First-principles data

When a step running parallel to [010] on Al-terminated (100) terraces of cubic RuAl (ruthenium monoaluminide) (space group Pm-3m, cubic) (unreconstructed, one layer high, from the vicinal (301) surface with terraces 8.9 Å wide, second lowest-energy edge termination in PBEsol at midway chemical potentials, whose least coordinated atom is Al with 8 neighbours, with 0.5 fewer Al atoms per period than the crystal and its terraces would have) is calculated with r2SCAN+rVV10 on rescaled PBEsol geometries (remark: such dipoles came out smaller than the few measured ones), the step dipole moment per repeat unit (positive when it reduces the work function) is -0.629 D.